r2SCAN+rVV10 gives initially clean m-ZrO2(-111) with an adsorbed HBr density of 10.5 × 10¹⁴ cm⁻² (cell area 1.33 nm²) (remark: a rebuilt layer, which a real surface needn't reach) a highest occupied energy level in the top half of the slab with respect to vacuum of -6.14 eV and a lowest unoccupied eigenvalue of the upper half of the slab, aligned to the vacuum level of -3.61 eV. r2SCAN+rVV10 gives In0.5Ga0.5As (110) surface, no adsorbates (cell area 1.46 nm²) (remark: the alloy is an ordered stand-in) a highest occupied energy level in the top half of the slab with respect to vacuum of -5.14 eV and a lowest unoccupied eigenvalue of the upper half of the slab, aligned to the vacuum level of -4.00 eV. r2SCAN+rVV10 predicts that Si(111), with one OH on each top Si atom, after replacing 7.8 OH per nm² by Cl (1.15 nm² cell) (remark: this method missed its lab check on level shifts) has a highest occupied energy level in the top half of the slab with respect to vacuum of -5.92 eV and a lowest unoccupied eigenvalue of the upper half of the slab, aligned to the vacuum level of -4.73 eV. r2SCAN+rVV10 gives diamond(111), with one H on each top C atom, after adsorbing 2.3 O per nm² (cell area 0.88 nm²) (remark: this method missed its lab check on level shifts) a highest occupied energy level in the top half of the slab with respect to vacuum of -4.07 eV and a lowest unoccupied eigenvalue of the upper half of the slab, aligned to the vacuum level of -0.62 eV. r2SCAN+rVV10 gives initially clean monoclinic WO3(001) with 5.5 × 10¹⁴ O atoms per cm² replaced, each by 2 F atoms (cell area 1.08 nm²) (remark: a rebuilt layer, which a real surface needn't reach) a highest occupied energy level in the top half of the slab with respect to vacuum of -9.38 eV and a lowest unoccupied eigenvalue of the upper half of the slab, aligned to the vacuum level of -7.07 eV. HSE06//r2SCAN+rVV10 gives Br/InP(110) with 1.4 Br atoms nm⁻² adsorbed on the originally clean surface (cell area 1.47 nm²) (remark: r2SCAN+rVV10 missed its lab check on level shifts) a highest occupied energy level in the top half of the slab with respect to vacuum of -6.01 eV and a lowest unoccupied eigenvalue of the upper half of the slab, aligned to the vacuum level of -4.17 eV.